DFT results

Crystal & Space group & System & Method & Remark & Substitutional energy [eV] \\
\hline
Sc₂ZnGa & #123 & Si_Ga center, 1 in 8 & DFT-r2SCAN & - & 0.1 \\
K₂CuNbS₄ & #70 & Pb_Cu center, 1 in 4 & DFT-PBEsol & - & 2.0 \\
ordered SrAg₂Sb₀.₅As₁.₅ & #21 & P_As center (8-fold site), 1 in 9 & DFT-r2SCAN & - & 0.4 \\
La₄PdAg₃ & #123 & Pt_Ag center (14-fold site), 1 in 12 & AM05 & doubtful: it includes the strain energy of another functional's geometry & -1.7 \\
ordered MoGe₀.₇₅Si₁.₂₅ & #99 & Nb_Mo center (site 4 of 4), 1 in 16 & OFR2 & doubtful: it includes the strain energy of another functional's geometry & -0.1 \\
ordered ZnSn₀.₅Si₀.₅P₂ & #82 & Ge_P center, 1 in 16 & PET-MAD-S 1.6 (machine-learned potential) & - & 1.4 \\
C15 ZrCo₂ & #227 & Y_Zr center, 1 in 8 & DFT-r2SCAN & - & 0.7 \\
Hf₃Zr₂TiN₆ & #164 & B_N center (site 3 of 3), 1 in 24 & DFT-HSE06 & doubtful: it includes the strain energy of another functional's geometry & 1.9 \\
Ga₂Al₄AsSb₅ & #156 & Mg_Al center (site 2 of 4), 1 in 16 & r2SCAN+rVV10 & - & 0.4 \\
D024 TiPd₃ & - & Li_Pd center (site 2 of 2), 1 in 36 & DFT-PBEsol & - & 0.8 \\
Ti₃Pd₄Ag & #51 & Zn_Pd center (site 2 of 2), 1 in 16 & DFT-PBEsol & - & 0.7 \\
C11b Cr₂Al & - & Zr_Cr center, 1 in 18 & vdW-DF-cx & doubtful: it includes the strain energy of another functional's geometry & 1.4 \\
ordered AlP₀.₅Sb₀.₅ & #122 & Ge_Sb center, 1 in 10 & PET-OMat-S (machine-learned potential) & - & 0.7 \\
YHfZn₂ & #123 & Cd_Zn center, 1 in 16 & DFT-HSE06 & - & 0.4 \\
ordered HgS₀.₇₅Se₀.₂₅ & #156 & Sb_Se center (site 2 of 2), 1 in 6 & DFT-r2SCAN & - & 1.4 \\
Ba3Ru2BiO9 & P-3m1 & B substituting for O (next to 1 Ru), 1 in 18 & DFT-PBEsol & - & 5.3 \\